According to DFT-PBEsol, a nanosheet of AlTaSe₂Te₂ (ε = +3% along the shortest lattice translation, zero transverse strain) has a mean distance to the nearest neighbour of 2.612 Å, a height between the outermost atoms of 3.385 Å, a shortest distance from Te to its first shell of neighbours of 2.775 Å and a longest distance from Te to its first shell of neighbours of 2.923 Å. At the DFT-PBEsol level, a sheet of Ge2SbAlS5 (+0.8% biaxial strain in its plane) shows a mean distance to the nearest neighbour of 2.581 Å, a height between the outermost atoms of 12.17 Å, a shortest distance from S to its first shell of neighbours of 2.384 Å and a longest distance from S to its first shell of neighbours of 2.853 Å. At the DFT-PBEsol level, a nanosheet of ZrTaS₂Te₂ shows a mean distance to the nearest neighbour of 2.593 Å, a height between the outermost atoms of 3.918 Å, a lattice constant a of 3.527 Å, a lattice constant b of 6.261 Å and a mean distance from the Zr site to its 6 nearest neighbours of 2.758 Å. At the DFT-PBE level, a nanosheet of GeS (same cell size and shape as GeSe) shows a mean distance to the nearest neighbour of 2.388 Å, a height between the outermost atoms of 2.458 Å and a mean distance from the S site to its 3 nearest neighbours of 2.505 Å. According to DFT (r2SCAN), AlBSb₂ in R3m, No. 160 (biaxially strained by +2.25% in the (0001) plane, cell otherwise fixed) has a mean distance to the nearest neighbour of 2.426 Å, a shortest distance from B to its first shell of neighbours of 2.307 Å and a longest distance from B to its first shell of neighbours of 2.486 Å. At the DFT-PBEsol level, InFeO₃ in Pm3̄m, No. 221 (same cell size and shape as LaFeO₃) shows a mean distance to the nearest neighbour of 2.061 Å and a mean distance from the In site to its 12 nearest neighbours of 2.692 Å. According to DFT-PBE, ordered Hf₀.₅Ti₀.₅N in P3̄m1, No. 164 (same cell size and shape as HfMoN₂) has a mean distance to the nearest neighbour of 2.208 Å and a mean distance from the Ti site to its 6 nearest neighbours of 2.171 Å. According to PBE+D3(BJ), MoPtS4 in P-3m1 (+2% uniaxial strain along [0001], other dimensions held) has a mean distance to the nearest neighbour of 2.420 Å, a shortest distance from Pt to its first shell of neighbours of 2.395 Å and a longest distance from Pt to its first shell of neighbours of 2.465 Å.